compound & symmetry & case & method & remark & result \\
\hline
PtIr & Pmma & cell parameters taken from CoPt & r2SCAN-L & doubtful & mean Fermi velocity ⟨vF⟩ 3.234 10⁵ m/s \\
AuSrBaGe & R3m & - & optB88-vdW & - & theoretical bandgap 0.00 eV \\
NiIrBa₂O₆ & Fm3̄m & - & SevenNet-0 (machine-learned potential) & without LO-TO splitting & highest-frequency Γ mode without LO–TO splitting 669 cm^-1 \\
CuNiPdSi & I4̄m2 & cell parameters taken from PdNiCuGa & HSE12 & - & theoretical bandgap 0.00 eV \\
sulfur trioxide & P2₁/c & biaxially strained by +0.75% in the (001) plane & HSE06+D3(BJ) & - & theoretical bandgap 7.74 eV \\
YAgSSe & R3m & cell parameters taken from NaYSSe & DFT-r2SCAN & without LO-TO splitting & highest-frequency Γ mode without LO–TO splitting 238 cm^-1 \\
Na2Li4PSb & Pmm2 & - & PET-MAD-S 1.6 (machine-learned potential) & - & polycrystalline shear modulus in the Voigt-Reuss-Hill approximation 19.93 GPa; E_VRH 46.79 GPa; Poisson's ratio from the Hill-averaged bulk and shear moduli 0.174; longitudinal sound velocity vl (polycrystalline) 4.681 km/s; transverse wave speed cT in a polycrystalline solid 2.942 km/s; elastic-constant Debye temperature TD 352.8 K \\
GaCu₂BS₄ & I4̄ & - & DFT-PBEsol & - & longitudinal sound velocity vl (polycrystalline) 6.215 km/s; transverse wave speed cT in a polycrystalline solid 3.328 km/s; elastic-constant Debye temperature TD 439.6 K \\
SrHe₂TiF₆ & Fm3̄m & - & DFT-PBEsol & without LO-TO splitting & highest-frequency Γ mode without LO–TO splitting 632 cm^-1 \\
TaGeSi & C2/m & - & SCAN & - & electronic DOS in a window of about ±0.2 eV centered on the Fermi energy 0.264 states/eV per atom \\
cubic boron arsenide & - & +1.6% axial strain along [110] at fixed cross-section & DFT (LDA) & - & elastic strain energy 3.403 meV/atom; σ (uniaxial, tension positive) 5.174 GPa \\
MnIr2Ga & Fm-3m & - & DFT-HSE06 & - & heat of formation -0.57 eV per atom \\
PtCl₃I & C2/m & biaxially strained by -1.2% in the (001) plane & r2SCAN+D3(BJ) & without LO-TO splitting & highest-frequency Γ mode without LO–TO splitting 330 cm^-1 \\
RhMoW₆ & Cmmm & - & DFT-PBEsol & - & elastic-constant Debye temperature TD 355.9 K \\
Mn₃CoFe₂ & P2/m & - & DFT-r2SCAN & not the ground state; doubtful & average distance from the Mn site to its 12 nearest neighbors 2.430 angstrom \\
Ti3NiN & Cmcm & - & DFT-r2SCAN & - & heat of formation -1.07 eV per atom \\
Er2CuAu & Fm-3m & - & PET-OMat-S (machine-learned potential) & - & frequency of the lowest Γ-point optical mode (negative values denote imaginary frequencies) 59.95 cm^-1 \\
Ga4P2AsSb & P3m1 & -1% uniaxial strain along [1-100] & DFT-r2SCAN & - & frequency of the lowest Γ-point optical mode (negative values denote imaginary frequencies) 43.94 cm^-1 \\
Hg₂Zn₃CdS₅Se & Cm & - & PET-MAD-S 1.6 (machine-learned potential) & - & heat of formation -0.69 eV per atom \\
full-Heusler AuBa₂Sb & - & - & vdW-DF2 & - & heat of formation -1.16 eV per atom \\
PbLa₂CdO₆ & R3 & - & DFT-r2SCAN & doubtful & hole effective mass (harmonic mean over directions) 1.847 m_0 \\
double perovskite TaLa₂NaO₆ & - & applied [010]–[100] shear of +1.5% & DD-RSH-CAM & - & theoretical direct band gap 7.284 eV \\
ZnNa₂O₂ & R3̄m & - & SevenNet-0 (machine-learned potential) & doubtful: it relaxed to a cell whose proportions differ from the given one's by over 8% & elastic constant C11 5.45 GPa; elastic constant C12 109.9 GPa; elastic constant C13 0.01 GPa; elastic constant C33 0.09 GPa; elastic constant C44 0.02 GPa \\
SrGeP2O8 & C2/m & +0.5% uniaxial strain along [010] & mBEEF & - & theoretical direct band gap 5.339 eV \\